DFT results

Ti$_2$NbSn intermetallic (P4$_2$/mmc, tetragonal), on the lattice of Ti2VSn | r2SCAN meta-GGA | density of states within about 0.4 eV of the Fermi energy 1.312 states/eV per atom
Cu$_3$SbS$_4$ (P$\bar{4}$3m, cubic), P-42m order | HSE06 hybrid DFT (remark: doubtful: a label or description may not fit the structure that was computed) | density of states within about 0.4 eV of the Fermi energy 0.122 states/eV per atom
vanadium oxide V$_4$O$_9$ (Pnma, orthorhombic), +1% uniaxial strain along [010] | DFT (PBEsol) | density of states within about 0.4 eV of the Fermi energy 0.322 states/eV per atom | near-E$_F$ spin polarization 51.87 % | highest spin magnetic moment among all atomic sites 0.769 μB | E$_{strain}$ 0.914 meV atom⁻¹ | σ$_{uniaxial}$ (tensile > 0) 2.529 GPa
Ta$_2$WSi$_3$C$_6$ (P3m1, trigonal) | HSE06 hybrid DFT | density of states within about 0.4 eV of the Fermi energy 0.175 states/eV per atom
tantalum titanium oxide TaTi$_5$O$_{12}$ (C2/m, monoclinic) | BEEF-vdW | density of states within about 0.4 eV of the Fermi energy 0.503 states/eV per atom
tantalum niobium tungsten carbide TaNb$_6$WC$_4$ (P3m1, trigonal), +0.5% biaxial strain in the (0001) plane | r2SCAN meta-GGA | density of states within about 0.4 eV of the Fermi energy 0.386 states/eV per atom | E$_{strain}$ 1.131 meV atom⁻¹ | average in-plane normal stress (+ tensile, − compressive) 2.558 GPa
NiAg2Cu2Ir2 (P1), P1 order with 68% unlike pairs | r2SCAN+rVV10 | density of states within about 0.4 eV of the Fermi energy 1.012 states/eV per atom
nickel silicide Ni$_5$Si (Cmmm, orthorhombic), no spin | DFT (PBEsol) | density of states within about 0.4 eV of the Fermi energy 1.212 states/eV per atom | relative energy E$_{rel}$ (FM-initialized state taken as zero) 0.19 meV per Ni atom
Pd6AlBi (Amm2) | HSE06 hybrid DFT | density of states within about 0.4 eV of the Fermi energy 0.246 states/eV per atom
Sn$_2$W$_2$S$_3$Se$_5$ (P3m1, trigonal) | rev-vdW-DF2 | density of states within about 0.4 eV of the Fermi energy 0.335 states/eV per atom
Sc$_3$Hf$_3$MnTeSe (P$\bar{6}$, hexagonal), spins ferromagnetic | BEEF-vdW | density of states within about 0.4 eV of the Fermi energy 0.950 states/eV per atom | near-E$_F$ spin polarization -0.14 % | highest spin magnetic moment among all atomic sites 0.888 μB
Ni$_2$Pd$_8$Ga intermetallic (C2/m, monoclinic), spins ferromagnetic | DFT (PBEsol) | density of states within about 0.4 eV of the Fermi energy 1.249 states/eV per atom | near-E$_F$ spin polarization -33.60 % | highest spin magnetic moment among all atomic sites 0.783 μB
barium cobalt osmium oxide Ba$_2$CoOsO$_6$ (P4/mmm, tetragonal), P4/mmm order with 33% unlike pairs | WC | density of states within about 0.4 eV of the Fermi energy 0.600 states/eV per atom | near-E$_F$ spin polarization -34.84 % | highest spin magnetic moment among all atomic sites 2.243 μB
VPt$_2$Al$_4$ intermetallic (R$\bar{3}$m, rhombohedral) | HSE06 hybrid DFT (remark: not the ground state) | density of states within about 0.4 eV of the Fermi energy 0.302 states/eV per atom | highest spin magnetic moment among all atomic sites 2.483 μB
ZrNb3Se8 (R-3m) | r2SCAN+rVV10 | density of states within about 0.4 eV of the Fermi energy 0.510 states/eV per atom
NbIrSi (Pnma) | MS1 | density of states within about 0.4 eV of the Fermi energy 0.336 states/eV per atom